First-principles data

We ran r²SCANh on BeO in P42/mnm (-3% uniaxial strain along [100]) and found that its computed smallest direct gap is 9.156 eV. As measured, unstrained BeO (P63mc) has a band gap of 10.6 eV.